Simulation summary

When orthorhombic sodium palladium sulfide (Na₂PdS₂) [Cmc2₁, no. 36] is calculated with PBEsol, the hole mass (harmonic mean over directions) is 1.720 m_e, the shear modulus (Hill average) is 16.57 GPa, the Young's modulus (Hill average) is 43.95 GPa, the Poisson's ratio (Hill average) is 0.327 and the longitudinal speed of sound in a polycrystal is 4.200 km/s.
When monoclinic Zr₄Ni₄Si₃Ge [Pm, no. 6] is calculated with PET-OMat-S (machine-learned potential), the shear modulus (Hill average) is 74.59 GPa, the Young's modulus (Hill average) is 193.1 GPa, the Poisson's ratio (Hill average) is 0.294, the longitudinal speed of sound in a polycrystal is 6.093 km/s, the transverse speed of sound in a polycrystal is 3.289 km/s and the elastic Debye temperature is 441.4 K.